DFT results

vdW-DF2 predicts that orthorhombic AlCGa$_6$N$_6$ (C222$_1$) (long dopant–dopant distance) (remark: doubtful: the moment doesn't fit the electron count, so bands are partly filled on this k-mesh) has a net μ$_{spin}$ per cell of 1.304 μB and a maximum atom-resolved spin moment of 0.295 μB.
r²SCAN-L gives orthorhombic AgScSe$_2$ (P2$_1$2$_1$2$_1$) (remark: doubtful: it includes the strain energy of another functional's geometry) a formation enthalpy of -1.2 eV atom⁻¹.
PBEsol predicts that monoclinic Au$_7$Sb$_3$ (C2/m) has a formation enthalpy of 0.0 eV atom⁻¹.
PBEsol predicts that tetragonal Al$_4$Ga$_2$LaPt (P4/mmm) has a DOS within ~0.4 eV of E$_F$ of 0.217 states/eV per atom.
PET-OMat-S (machine-learned potential) predicts that orthorhombic MnTa$_5$ (Cmmm) has an isotropic shear modulus μ (Hill approximation) of 49.40 GPa, a VRH Young's modulus of 136.7 GPa, a maximum phonon frequency at Γ (simulation cell) of 220.6 cm⁻¹, a ν$_H$ of 0.384, an isotropic aggregate V$_P$ of 4.099 km s⁻¹ and a transverse sound velocity v$_t$ of the polycrystalline aggregate of 1.780 km s⁻¹.
PBEsol gives a neutral Zn-on-Cu antisite (Zn$_{Cu}$) in hexagonal CaCu$_2$Zn$_3$ (P6/mmm) (36-atom simulation cell, with respect to the elemental phases) a formation energy of -0.1 eV.
r2SCAN gives Mn-site Ni (Ni$_{Mn}$) in orthorhombic B$_2$CoMn$_2$ (Cmmm) (25% Ni-doped) a DOS within ~0.4 eV of E$_F$ of 0.463 states/eV per atom, a spin polarisation near the Fermi level of -2.79 %, a net μ$_{spin}$ per cell of 10.34 μB and a maximum atom-resolved spin moment of 2.586 μB.
MS-PBEl predicts that Al-site Zn (Zn$_{Al}$) in tetragonal AlIr$_3$V$_2$ (P4/mmm) (substitution level 1/4) has a DOS within ~0.4 eV of E$_F$ of 0.769 states/eV per atom.
r2SCAN predicts that orthorhombic CHfN$_4$Zr$_4$ (010) (Imm2) (slab thickness = 6.8 Å) has a surface energy γ of 1.6 J/m^2.
SevenNet-l3i5 (machine-learned potential) gives a neutral Pd vacancy (next to 12 Pd) in FePd7 (Fm-3m) (32-atom cell, Fe-rich) a formation energy of 0.9 eV.
HSE06 predicts that a neutral Yb vacancy (V$_{Yb}$) in calcite-type BO$_3$Yb (40-atom host supercell) (remark: 4f levels left out; 4f moments left out) has a calculated largest energy gap near the Fermi level of 5.902 eV, a calculated gap between the highest occupied and lowest unoccupied levels of 0.000 eV, a net μ$_{spin}$ per cell of 3 μB and a maximum atom-resolved spin moment of 0.349 μB.
r²SCAN+SOC predicts that tetragonal AuBr$_6$Cs$_2$Mn (100) (I4/mmm) (slab thickness = 7.7 Å) has a magnetization M of 0.4 μB per atom.